Crystal	Space group	Case	Functional	Remark	Result
SrB₂S₄	R3̄	(011̄5)-oriented surface, terminated by a half layer of S, with 2 S and B beneath, from the bulk band edges	DFT-r2SCAN	-	EA 3.4 eV
CuIn2AsSe2	I-4m2	(101) surface, ending in As over In and, on the other side, ending in Cu over Se	r2SCAN+rVV10	-	mean surface energy γ 0.66 J/m²; average isotropic surface stress (positive = tensile) 0.3 N/m
BaCaMgAsP	Cmc21	La on Ba's site, in the growth that favours it most	r2SCAN+rVV10 with HSE06 band edges	further charges may be stable	formation energy for E_F in the middle of the band gap 0.13 eV
GaₓV₁₋ₓN (x = 0.75)	P6₃mc	randomly mixed alloy	DFT-r2SCAN	-	site-averaged size of the atomic-sphere spin moment on vanadium 1.41 Bohr magnetons